Calculated properties

Q: What does r2SCAN give for intermetallic Y$_{4}$RhIn in F$\bar{4}$3m, cubic?
A: The avg. Bader vol. (Y) is 21.3 Å³, the avg. Bader vol. (Rh) is 36.2 Å³ and the avg. Bader vol. (In) is 37.4 Å³.

Task: estimate the r2SCAN result for CsMoF$_{7}$ (cesium molybdenum fluoride) in Pa$\bar{3}$, cubic.
Answer: avg. Bader vol. (Cs) 34.8 Å³, avg. Bader vol. (Mo) 7.9 Å³ and avg. Bader vol. (F) 15.2 Å³

Task: estimate the r2SCAN result for intermetallic TaRu in P4/mmm, tetragonal.
Answer: avg. Bader vol. (Ta) 13.5 Å³ and avg. Bader vol. (Ru) 18.0 Å³

Task: estimate the r2SCAN result for intermetallic MoCr$_{2}$Ga in Ama2, orthorhombic.
Answer: K$_{0}$ 131 GPa

Task: estimate the r2SCAN+rVV10 result for Cu2ScSb2O4Se2 in I4/mmm.
Answer: bandwidth of hyperbolic dispersion 0.55 eV and average interband contribution to Im(ε) in the 800–2500 nm range 6.6

Task: estimate the r2SCAN result for ScAu5Zn4 in P4/mmm (remark: metallic, and in good metals electrons carry most of the heat).
Answer: B/G 4.15, longitudinal wave speed c$_{L}$ 3.60 km s⁻¹, transverse acoustic velocity 1.54 km s⁻¹, average sound velocity 1.74 km s⁻¹, Debye temperature θ$_{D}$ 204 K and lower limit of lattice thermal conductivity 0.58 W/mK

Q: What does r2SCAN give for Sc3PtGa3 in C2/m?
A: The interband ε$_{2}$ at 0.5 eV is 53, the interband ε$_{2}$ at 0.75 eV is 46, the interband ε$_{2}$ at 1 eV is 38, the interband ε$_{2}$ at 1.25 eV is 30, the interband ε$_{2}$ at 1.5 eV is 23 and the interband ε$_{2}$ at 2 eV is 14.

Task: estimate the r2SCAN result for GaO (gallium oxide) in P4$_{1}$2$_{1}$2, tetragonal.
Answer: K 98.1 GPa

Task: estimate the r2SCAN result for intermetallic ScVCo in Imma, orthorhombic.
Answer: magnitude of the V quadrupole coupling constant 3.88 MHz, max. NQR freq. (V) 0.824 MHz, main component V$_{zz}$ of the EFG tensor at Co -1.57 ×10²¹ V/m², asymmetry parameter η of the Co EFG tensor 0.84, magnitude of the Co quadrupole coupling constant 15.9 MHz and max. NQR freq. (Co) 3.15 MHz

Q: What does r2SCAN+U give for SrBiFeO$_{4}$ (strontium bismuth iron oxide) in P2$_{1}$/m, monoclinic?
A: The mean Bader effective charge Q$_{B}$ of Sr is 1.65 e, the mean Bader effective charge Q$_{B}$ of Bi is 1.79 e, the mean Bader effective charge Q$_{B}$ of Fe is 1.75 e and the mean Bader effective charge Q$_{B}$ of O is -1.30 e.

Q: What does HSE06 give for V$_{4}$O$_{9}$ (vanadium oxide) in Cmmm, orthorhombic?
A: The calculated E$_{g}$ is 1.87 eV.

Task: estimate the r2SCAN+rVV10 result for RbSr2US5 in Immm.
Answer: magnitude of the Sr quadrupole coupling constant 29.5 MHz and max. NQR freq. (Sr) 4.74 MHz

Q: What does r2SCAN give for AgBePO4 in I-4?
A: The in-plane (ab) electron effective mass is 0.53 m₀ and the electron mass parallel to the c-axis is 0.55 m₀.

Q: What does r2SCAN give for the 119Sn Mössbauer spectrum of Ba3Pd4Sn4 in Immm?
A: The average Mössbauer isomer shift (IS) referenced to CaSnO$_{3}$ or SnO$_{2}$ is 2.04 mm/s.

Task: estimate the r2SCAN+rVV10 result for C$_{8}$H$_{14}$Cl$_{2}$Cu$_{2}$N$_{4}$S$_{2}$ in P2$_{1}$/c, monoclinic.
Answer: calculated smallest direct band-gap energy E$_{g}$,dir 1.53 eV

Q: What does r2SCAN give for Ba2CaRuO6 in Fm-3m?
A: The atomic volume is 14.5 Å³/atom.